Calculated properties

Compound & System & Method & Remark & Saddle-point energy relative to the neutral site and HCl at infinite separation [eV] \\
\hline
O vacancy near the interface of monoclinic HfO₂(001) on amorphous SiO₂ & 2.2 Å into the amorphous SiO2 from interface 1, total charge 0, reaction: among the atoms of Si-Si + HCl, a step that breaks Si-Si and Cl-H and forms Hf-Cl, Hf-O, Si-Cl, Si-O and Si-H & RPBE & one path at one site in one model; a more direct path may be much lower; HSE06 and r2SCAN have different tops; r2SCAN's zero-point terms may not suit the hybrids; not checked against measurements & 2.13 \\